Calculated properties

Q: What does PBEsol give for CsScS₂ [P6₃/mmc, #194] (at 1.5 GPa)?
A: The total (electronic + ionic) dielectric constant is 14.

Task: estimate the PBEsol result for BaAlGaB₂O₇ [R3, #146] (uniaxially strained by +2.4% along [112̄0]).
Answer: total (electronic + ionic) dielectric constant 7

Q: What does LDA give for RbMgSb [P4/nmm] (at 1.5 GPa) (remark: doubtful)?
A: The total (electronic + ionic) dielectric constant is 11.

Task: estimate the PBEsol result for ordered AuAlS₀.₅Se₁.₅ [C2, #5].
Answer: total (electronic + ionic) dielectric constant 13

Task: estimate the r2SCAN result for Li₂CdPbBr₆ [R3, #146].
Answer: total (electronic + ionic) dielectric constant 14

Q: What does PBEsol give for AgPbSeF [P4/nmm, #129] (-0.5% biaxial strain parallel to (001))?
A: The total (electronic + ionic) dielectric constant is 62.

Task: estimate the PBEsol result for ordered Mg₀.₂₅Cd₀.₇₅S₀.₅Te₀.₂₅Se₀.₂₅ [Cm, #8] (remark: doubtful).
Answer: total (electronic + ionic) dielectric constant 10

Q: What does PBEsol give for Pb₄O₂SBr₂ [C2/m, #12]?
A: The total (electronic + ionic) dielectric constant is 27.